fcc Ga
functional: hybrid DFT (HSE06)
density of states N(E) averaged over approximately EF ± 0.2 eV: 0.333 states/eV per atom
average band velocity magnitude at EF: 18.78 10⁵ m/s

trigonal Ti3S4Te2 in #164
functional: DFT (LDA)
density of states N(E) averaged over approximately EF ± 0.2 eV: 0.403 states/eV per atom